Computed values

## WMo6Re2C9 [P321]
r2SCAN results
compression modulus: 388 GPa

## MgB6H5 [Imma], (011) surface
r2SCAN results
vacuum work function: 3.92 eV

## FeCuC [P-1]
r2SCAN results
remark: the magnetic order is undecided
net spin moment: 0.90 μB/atom

## ZrSi2S6 [P2_1/c]
r2SCAN+D4 results
calculated band gap: 1.14 eV

## Zn2PdIrS5 [Pm]
r2SCAN+rVV10 results
calculated density: 5.95 g/cm^3
ΔE vs. competing phases: 73 meV atom⁻¹
E_coh per atom: 4.06 eV atom⁻¹
electronic density of states at the Fermi level N(E_F): 0.07 per eV per atom

## GaGeCO6 [Cmce]
r2SCAN+rVV10 results
calculated density: 3.88 g/cm^3
ΔE vs. competing phases: 59 meV atom⁻¹
E_coh per atom: 5.18 eV atom⁻¹

## tungsten cobalt boride WCo3B2 [R-3m]
r2SCAN results
maximum on-site magnetic moment: 0.65 μB
saturation magnetisation μ_0M_s: 0.00 T
Fermi-level spin polarization magnitude: 0.00 %
E(lowest non-FM order) − E(FM): -10 meV per magnetic atom

## Ge3Si4P2S3 [C222]
r2SCAN+rVV10 results
V/N: 20.9 Å^3/atom

## AlPS4 [P-42c], scheme: MBD-FI, parts: chains
HSE06+TS results
TS-corrected HSE06 chain–chain binding energy E_bind: 111 meV/Å

## W-Fe-Co-Ga compound WFe3Co8Ga4 [P4/mmm]
r2SCAN results
compression modulus: 206 GPa

## yttrium vanadium iodide YVI5 [C2/m]
r2SCAN+U+rVV10 results
formation energy per atom: -1.24 eV atom⁻¹

## manganese arsenide Mn3As2 [Ibam]
r2SCAN+rVV10 results
calculated density: 5.13 g/cm^3
E_coh per atom: 3.71 eV atom⁻¹

## RhSbTeO6 [P21/c]
r2SCAN+rVV10 results
net spin moment: 0.00 μB/atom

## Na-Mg compound NaMg4 [P-6]
r2SCAN results
formation energy per atom: 0.01 eV atom⁻¹

## lead hafnium oxide Pb2HfO4 [Pbam]
r2SCAN+rVV10 results
V/N: 17.5 Å^3/atom

## half-Heusler FeTiSb
r2SCAN results
V/N: 18.0 Å^3/atom

## Mg-Hf-Al compound MgHfAl [Imma]
r2SCAN results
maximum on-site magnetic moment: 0.40 μB
saturation magnetisation μ_0M_s: 0.00 T
Fermi-level spin polarization magnitude: 0.00 %
E(lowest non-FM order) − E(FM): -5 meV per magnetic atom

## lanthanum yttrium rhodium oxide La2YRhO6 [C2/c]
r2SCAN results
calculated minimum direct band gap: 2.21 eV

## nickel tin telluride Ni3SnTe4 [P-3m1]
r2SCAN+rVV10 results
V/N: 21.4 Å^3/atom

## lanthanum vanadium oxide La2VO5 [P2_1/m]
r2SCAN+U results
remark: the magnetic order is undecided
net spin moment: 0.12 μB/atom

## potassium lithium tin nitride K4LiSn2N3 [P2_12_12_1]
r2SCAN results
formation energy per atom: -0.24 eV atom⁻¹

## MnHfO3 [P63cm]
r2SCAN+U results
V/N: 12.1 Å^3/atom

## gallium ruthenium oxide Ga5RuO4 [P2_1/c]
r2SCAN results
net spin moment: 0.00 μB/atom

## Cs-Au-Bi compound Cs3Au3Bi2 [Cmcm], (010) surface plane
r2SCAN results
surface formation energy: 0.17 J m⁻²